Simulation summary

1. vitreous Hf2Si2O5N2, reaction Hf-N + H2 → Hf-H + H-N of one molecule with one Hf-N bond, at one 2.05 Å bond picked for a low transition state, with the attacked Hf bonded to 4 O and 1 N, and the leaving N to 1 Si and 2 Hf at angles of 99° and 122° to the bond, at the transition state: r²SCAN+rVV10 (remark: a learned potential made the glass; the attacked bond doesn't fully break) net Bader charge of the hafnium atom under attack 2.56 e, AIM charge on the departing nitrogen atom -1.87 e, Bader charge q of the attacking H from the incoming molecule -0.36 e, Bader charge of the transferred hydrogen 0.30 e